We ran DFT (PBEsol) on Sr2RhAuN [P4/mmm] and found that its bulk modulus is 77 GPa.
We ran DFT-LDA on a (110) slab of CoFe [Pm-3m] (5.9 Å thick layer) and found that its density of states within about 0.2 eV of the Fermi level is 0.805 states/eV per atom, its spin polarisation near the Fermi level is -48.70 %, its largest spin moment on one atom is 2.767 μB, its magnetocrystalline anisotropy (positive for an easy axis) is 0.008 meV/atom, its magnetocrystalline anisotropy per area of the film (positive for an easy axis) is 0.072 mJ/m² and its orbital moment of the most magnetic element is 0.065 μB.
We ran DFT (PBEsol) on iron at the cobalt position in CaCo2BP [I4mm] (sublattice concentration 1/10) and found that its substitution energy is 0.06 eV.
We ran N12 on a (11-20) slab of CaHgI2 [R-3m] (11.0 Å thick layer) and found that its computed smallest direct gap is 3.218 eV.
We ran DFT (PBEsol) on a (110) slab of Mn2CoSn [F-43m] (8.4 Å thick layer) (remark: doubtful: the cells may be in different spin or electronic states, so their differences needn't come from the stated change) and found that its net magnetic moment is 2.00 μB/atom.
When Rh substituting for Co (site 1 of 2) in Co2NiCuAl4 [Pmm2] (1 in 8) is calculated with DFT (PBEsol), the density of states within about 0.4 eV of the Fermi level is 0.408 states/eV per atom.
When a (101) slab of Hf5MnRh4 [P4/mmm] (9.4 Å thick layer) is calculated with DFT (PBEsol), the work function is 3.88 eV.
When the (100) surface of LaSc2Al2 [P4/mbm] (12.8 Å film) is calculated with r2SCAN meta-GGA, the surface energy is 1.42 J/m2.
We ran r2SCAN+rVV10 on neutral iron on the nickel site (site 2 of 3) in FeNi5B6 [Amm2] (pure-element reservoirs, 36-atom supercell) (remark: doubtful: it includes the strain energy of another functional's geometry) and found that its formation energy is -0.06 eV.
We ran BEEF-vdW on a (100) slab of YPdBC [P4/nmm] (9.3 Å thick layer) and found that its density of states within about 0.2 eV of the Fermi level is 0.242 states/eV per atom.
We ran MACE-MPA-0 (machine-learned potential) on zinc at the cobalt position (site 1 of 2) in G-phase Ti6Co7Al16 (sublattice concentration 1/7) and found that its substitution energy is 1.86 eV.
We ran r2SCAN meta-GGA on TaTcIrAl [F-43m] and found that its lattice constant a is 6.197 Å.